[DFT-LDA] GaInSSe₂ monolayer (α-In₂Se₃ type, Se-Ga-S-In-Se bottom to top), whole-cell coherent switching with frozen lattice, polar form: 4-fold metal down (remark: not checked against measurements): switching barrier, polar → reversed form = 499.69 meV per 5-atom cell, energy barrier for back-switching from the reversed polarization = 13.00 meV per 5-atom cell
[DFT-LDA] α-In₂Se₃-type Al₂O₃ monolayer, uniform polarization reversal at fixed lattice (remark: not checked against measurements): polarization switching barrier = 54.92 meV per 5-atom cell
[r2SCAN meta-GGA] single-layer α-In₂Se₃-structured In₂SeTe₂ with atomic planes Se/In/Te/In/Te from the bottom up, whole-cell coherent switching with frozen lattice, polar form: 4-fold metal down (remark: not checked against measurements; rough, as the gap is nearly or fully closed): switching barrier, polar → reversed form = 59.03 meV per 5-atom cell, energy barrier for back-switching from the reversed polarization = 48.36 meV per 5-atom cell
[DFT (PBEsol)] α-In₂Se₃-type monolayer of In₂S₂Se (S-In-S-In-Se from the bottom), whole-cell coherent switching with frozen lattice, polar form: 4-fold metal down (remark: not checked against measurements): switching barrier, polar → reversed form = 44.67 meV per 5-atom cell, energy barrier for back-switching from the reversed polarization = 44.61 meV per 5-atom cell